| Compound | System | Method | Remark | Mean nearest-neighbor distance of Y [Å] | Displacement of Y from the lattice site [Å] | Mean nearest-neighbor distance of the replaced atom in the undoped host [Å] |
|---|---|---|---|---|---|---|
| Y-doped InSb (F-43m, 4.5×10²⁰ cm⁻³, 3.12% of In sites substituted) | r2SCAN+rVV10 cell dimensions of the dopant-free crystal, periodic dopants in the neutral charge state, local point group -43m | DFT (r2SCAN) | not checked against measurements | 2.957 | 0.00 | 2.824 |